Simulation summary

Calculations on Hf₃TiIr₄ (space group Imm2) ((100) in-plane biaxial strain of -1.5%) with DFT-r2SCAN yield a first-shell Hf bond distance (max.) of 3.471 angstrom and a perpendicular strain ε_⊥ along the (100) normal of 1.069 %.

Calculations on BaCaMo₄O₈ (space group Amm2) (uniaxially strained by +3.6% along [001], zero transverse strain) with DFT-HSE06 yield a calculated energy band gap of 0.00 eV.

Calculations on ScGaAl₂N₄ (space group Pm) (pressure: 4 GPa) with DFT-HSE06 yield a calculated direct band gap of 4.489 eV.

Calculations on BeRu₃Ti₄ (space group Im3̄m) with DFT-r2SCAN (remark: doubtful: it includes the strain energy of another functional's geometry) yield a formation energy of -0.64 eV atom⁻¹.

With MACE-MPA-0 (machine-learned potential), we obtain for TaCo₃S₄ (space group P4̄3m) (lattice fixed to that of VCo₃S₄) a lowest optical-branch frequency at the BZ center (negative for an imaginary mode) of 77.23 cm⁻¹.

With r2SCAN0, we obtain for PbZn3O4 (space group P-4m2) a calculated direct band gap of 3.134 eV.

With SevenNet-l3i5 (machine-learned potential), we obtain for tetragonal LaSeF (remark: without LO-TO splitting) a highest-frequency Γ mode without LO–TO splitting of 272 cm⁻¹.

With DFT (LDA), we obtain for ZrSe (space group Cmcm) an atomic volume of 18.9 Å^3/atom.

With HSE12+SOC, we obtain for Ti6HfNb2In3 (space group Cmmm) a near-Fermi-level density of states (DOS, window half-width ≈ 0.4 eV) of 0.607 states/eV per atom.

With optB88-vdW, we obtain for Y₄NS₃ (space group I4/mmm) a near-Fermi-level density of states (DOS, window half-width ≈ 0.2 eV) of 0.367 states/eV per atom.

Calculations on LiHfPtTl (space group F4̄3m) with DFT-PBEsol yield an electron band mass of 1.23 mₑ.

With DFT-r2SCAN, we obtain for Sn₄SSe₃ (space group R3̄m) ([11̄00] axis strained uniaxially by -2.4%) an atomic volume of 26.3 Å^3/atom.

With DFT-r2SCAN, we obtain for InAl₄Sb₅ (space group I4̄m2) (-2.4% equibiaxial strain in (001), other strain components zero) a calculated energy band gap of 1.26 eV.

With DFT-HSE06, we obtain for NbRuSi (space group P6̄m2) a K_0 of 249 GPa.

Calculations on Pb₃CdSeTe₃ (space group Amm2) with DFT (LDA) yield a K_0 of 34 GPa.

With SevenNet-l3i5 (machine-learned potential), we obtain for In₃B₂As₅ (space group R3m) a G_H of 10.42 GPa, an isotropic Young's modulus in the Voigt–Reuss–Hill (VRH) scheme of 29.22 GPa, a second-order elastic constant C11 of 54.39 GPa, a second-order elastic constant C12 of 45.73 GPa, a second-order elastic constant C13 of 33.21 GPa and a second-order elastic constant C33 of 133.6 GPa.

Calculations on ferroelectric LiNbO₃ (+1% equibiaxial strain in (112̄0), other strain components zero) with PET-OMat-S (machine-learned potential) yield a ΔE vs. the undeformed cell of 1.608 meV/atom and a mean biaxial stress (tension positive) of 2.332 GPa.

Calculations on SnSi₅C₆ (space group P3m1) ((0001) in-plane biaxial strain of -2.4%) with DFT-HSE06 yield a calculated direct band gap of 3.145 eV.

Calculations on cubic ZrPt₃ ((001) in-plane biaxial strain of +1.5%) with EAM (force field) (remark: without LO-TO splitting) yield a highest-frequency Γ mode without LO–TO splitting of 181 cm⁻¹.

Calculations on Li2BaTiO4 (space group I-42m) (+0.75% uniaxial strain along [001]) with DFT-r2SCAN yield a lowest optical-branch frequency at the BZ center (negative for an imaginary mode) of 140.4 cm⁻¹, an average ε_∞ of 3.483, a direction-averaged n(0) of 1.866 and a birefringence Δn (n_e − n_o) of 0.030.

Calculations on ScAl₂N₃ (space group I4̄m2) with DFT-r2SCAN yield a lattice parameter a of 3.202 angstrom, a c of 13.70 angstrom, a density ρ of 3.333 g/cm³, an average nearest-neighbor distance of 1.942 angstrom, a distance from scandium to the closest atom in its first coordination shell of 2.075 angstrom and a first-shell Sc bond distance (max.) of 2.075 angstrom.

Calculations on Mg₄AuCu (space group I422) with DFT-PBEsol yield an electrical resistivity at 300 K of 5.5 μΩ·cm.

Calculations on HfTiZn₂ (space group P4mm) (lattice fixed to that of HfTiAg₂) with PET-MAD-S 1.6 (machine-learned potential) yield a lowest optical-branch frequency at the BZ center (negative for an imaginary mode) of 116.9 cm⁻¹.

Calculations on Cs₃SO₄F (space group P4̄3m) with DFT-PBEsol yield an electron band mass of 0.45 mₑ.